{"compound": "rock-salt GdN", "system": "(001)-oriented surface, 19.7 Å film", "method": "DFT-PBEsol", "mean nearest-neighbor separation [Å]": 2.400, "film thickness measured between the outermost atomic centers [Å]": 17.13, "shortest interatomic distance [Å]": 2.334}
{"compound": "Ru2GaP", "space_group": "P2_1", "method": "DFT-PBEsol", "volume [A^3/atom]": 13}
{"compound": "TaSiC2", "space_group": "R3m", "system": "(11-20) surface, 8.0 Å film", "method": "DFT-PBEsol", "mean nearest-neighbor separation [Å]": 1.903, "film thickness measured between the outermost atomic centers [Å]": 6.534, "shortest interatomic distance [Å]": 1.809}
{"compound": "LiFe6Si2Ge2", "space_group": "R3m", "method": "DFT-PBEsol", "total magnetic moment per atom [μB/atom]": 0.8}